bare Cu(100), ordered monolayer of the carboxylic acid C12H24O2 (R-COOH → RCOO* + ½ H2, R = undecyl), 4.51 molecules per nm², 2 per cell; optB88-vdW on rev-vdW-DF2 geometries (remark: this kind of calculation missed its lab check; such changes were mostly too negative; noisy by about 0.05 eV); change in work function on coating: -0.75 eV
OH-terminated amorphous SiO<sub>2</sub> (4.1 OH nm⁻²), C atom (in C3H7ClSi; bonded to 3 H and C) of the adsorbed product of the step O-H* + O-Si(nPr)Cl2* → (O)2Si(nPr)Cl* + HCl (earlier: Si(nPr)Cl3 binds at O-H and loses Cl as HCl), θ = 0.69 nm⁻²; HSE06 ΔSCF on r2SCAN+rVV10 geometries (remark: not checked against measurements; one small patch, and a learned potential made the glass; the surface is metastable, as it has a lower form; the product may have lower forms); core-level C 1s binding-energy shift (relative to C bonded to 3 H and C in gaseous Si(nPr)Cl3): -0.42 eV